Calculated properties

With MACE-MPA-0 (machine-learned potential), we obtain for FeAu7 [Fm-3m] (remark: not the ground state) a compression modulus of 124 GPa.
With r²SCAN, we obtain for K2AgSb [Cmcm] an average high-frequency dielectric constant of 6.490 and a static refractive index n(0) averaged over directions of 2.548.
Calculations on Ba3CuN2O [P4/mmm] with HLE17 (remark: doubtful: a missing or small moment may come from starting with too little spin, or none) yield a mean density of states in a window of roughly ±0.2 eV centred on E_F of 0.533 states/eV per atom.
With PET-MAD-S 1.6 (machine-learned potential), we obtain for ordered Ti0.5Zr0.5GeSi [F222] an E_f of -0.45 eV per atom.
Calculations on SrN6 [Fddd] (at 2.5 GPa) with PBEsol (remark: without LO-TO splitting) yield an ω_max(Γ) of 2188 cm-1.
Calculations on ordered ZrS0.5SeTe0.5 [P3m1] with rVV10 yield an E_f of -1.29 eV per atom.
With r²SCAN, we obtain for Ba4Pt2ZnCuSb4 [Imm2] an average volume per atom of 30.1 Å³/atom.
With r²SCAN, we obtain for ZnCo3Al2 [P4/mmm] (on the lattice of MgCo3Al2) an average nearest-neighbor distance ⟨d_NN⟩ of 2.475 Å and an average of the 14 shortest interatomic distances from the Zn site of 2.671 Å.